Calculated properties

Formula; System; Method; Remark; Result
hcp Ru(10-10) roughened by 0.75 monolayer of its own atoms on random lattice sites; mean of 2 samples, cut with its top layer 0.78 Å above the next, 92 Å² surface cell; r2SCAN + Boltzmann transport; this method missed its lab check; "1 − p, with p the Fuchs specularity parameter (0 for specular reflection) 0.812; dρ/d(1/t) per surface in the thick-film limit, averaged over transport directions 5.49 μΩ cm nm; (ρ − ρ_bulk)·d per surface of a thick film, current parallel to [1-210] 7.50 μΩ cm nm; (ρ − ρ_bulk)·d per surface of a thick film, current parallel to [0001] 3.49 μΩ cm nm"
Si-terminated C54 TiSi2(010) with 8.0 O atoms per nm², deposited at random and annealed; mean of 2 samples, cut with its top layer 0.72 Å above the next (Ti) layer, 163 Å² surface cell, with a the shortest axis and c the longest; LAK + Boltzmann transport; "the same calculation in r2SCAN missed its lab check on pure metals; the bare face reconstructs in this cell"; "1 − p, with p the Fuchs specularity parameter (0 for specular reflection) 0.780; dρ/d(1/t) per surface in the thick-film limit, averaged over transport directions 15.10 μΩ cm nm; (ρ − ρ_bulk)·d per surface of a thick film, current parallel to [100] 14.24 μΩ cm nm; (ρ − ρ_bulk)·d per surface of a thick film, current parallel to [001] 16.00 μΩ cm nm"